formula, symmetry, system, functional, result, experiment
Ga3AlN3P, P3m1, -, PBE+D3(BJ), computed VBM–CBM gap 0.00 eV, -
monoclinic Ge2Si5, Cm, pressurized to 1 GPa, GGA-PBEsol, longest Si bond length in the first coordination shell 2.403 Å; relative volume change -1.115 %, -
TaSiC2, P63mc, -, revPBE, DOS within ~0.2 eV of E_F 0.335 states/eV per atom, -
chalcopyrite AgGaSe2, I-42d, -2.4% isotropic strain within the (001) plane, HSE06@PBE, computed minimum direct band gap 1.318 eV, unstrained AgGaSe2 (I-42d): band gap = 1.83 eV (direct)
tetragonal gallium aluminum antimonide (Ga2AlSb3), I-4m2, -, GGA-PBE, V/N 30.1 Å³ per atom, -
orthorhombic tungsten sulfide (WS3), Imma, -1% isotropic strain within the (010) plane, GGA-PBEsol, V/N 18.5 Å³ per atom, -
Si2CN4, Aea2, -1.2% biaxial strain in the (001) plane, HSE06@PBE, computed VBM–CBM gap 5.79 eV, -
orthorhombic Ta2W3CN4, Amm2, "uniaxial strain ∥ [001]: +1%, transverse dimensions constant", revPBE, DOS within ~0.2 eV of E_F 0.331 states/eV per atom, -